DFT results

AlH(CH3)2 adsorbed on Al/Sc-terminated Al3Sc(111) precovered with 2.5 Me-amd per nm², 2.03 nm² cell, Me-amd: N,N'-dimethylacetamidinate / r2SCAN+rVV10//rev-vdW-DF2 (remark: the same calculation in rev-vdW-DF2 missed its lab check on clean surfaces) / adsorption energy (negative if bound) -1.90 eV
Ti2N (P42/mnm), vanadium at an interstitial site / r2SCAN / magnetic moment of V 0 μB / relaxation volume 10.5 Å³ / shortest V-Ti distance 1.95 Å / shortest V-N distance 2.18 Å
SiH2I* on Si-terminated PtSi(011) (b < a < c) at a preadsorbed Pt coverage of 17.7 nm⁻², surface cell area 1.58 nm² / rev-vdW-DF2 (remark: this method missed its lab check on clean surfaces; the surface itself rearranges; an adsorbed state may be short-lived) / formation energy (against SiH4(g), HI(g) and H2(g)) -2.51 eV / change in adsorption energy from the clean surface (positive if weaker) -0.72 eV
4H-SiC, Cl(C)-Sc(Si), 4H polytype, charge -1, spin 1/2, on the hexagonal site of C and the quasi-cubic site of Si, about C1 symmetry, nucleus: C with 4 Si at 1.88 to 1.89 Å, 4.38 Å from the atom with the most spin / PBEsol on HSE06 geometries / isotropic ¹³C hyperfine coupling a 22.7 MHz / axial ¹³C hyperfine coupling b (A∥ = a + 2b) 1.23 MHz / net spin on the atom (in its Voronoi cell) 0.014 electrons